Crystal	System	Method	Remark	Result
the hcp Ru(0001) / about 10 Å of melt-quenched Ta / hcp Ru(0001) junction	the lowest in energy of 3 small samples, listed from the bottom up, close-packed rows parallel	r2SCAN meta-GGA	this method missed its lab check; a learned potential made the glass; it has moments that may be an artifact	rigid work of separation (at the weakest rigid cut) 5.16 J/m²; rigid work of separation (between the lower Ru and the Ta) 5.71 J/m²; rigid work of separation (between the Ta and the upper Ru) 5.67 J/m²
CsCl-type NiAl(110) / about 10 Å of melt-quenched W2C / CsCl-type NiAl(110) junction	most stable of 3 small samples, stacking sequence given bottom to top, close-packed rows aligned	r2SCAN meta-GGA	this method missed its lab check; a learned potential made the glass; the film is partly ordered	rigid work of separation (at the weakest rigid cut) 3.50 J/m²; relaxed work of separation (at the weakest rigid cut) 3.21 J/m²; rigid work of separation (between the lower NiAl and the W2C) 4.29 J/m²; rigid work of separation (between the W2C and the upper NiAl) 3.51 J/m²
melt-quenched WO2 interlayer about 7 Å thick between bcc W(110) electrodes	most stable of 3 small samples, stacking sequence given bottom to top, close-packed rows aligned	r2SCAN meta-GGA	this method missed its lab check; a learned potential made the glass; the film has reacted with the leads	rigid work of separation (at the weakest rigid cut) 2.69 J/m²; relaxed work of separation (at the weakest rigid cut) 1.18 J/m²; rigid work of separation (between the lower W and the WO2) 6.55 J/m²; rigid work of separation (between the WO2 and the upper W) 6.56 J/m²
the bcc Mo(110) / about 10 Å of melt-quenched MoO2 / bcc Mo(110) junction	mean of 3 small samples, listed from the bottom up, close-packed rows parallel	r2SCAN meta-GGA	this method missed its lab check; a learned potential made the glass; the film has reacted with the leads	rigid work of separation (at the weakest rigid cut) 2.86 J/m²; relaxed work of separation (at the weakest rigid cut) 1.29 J/m²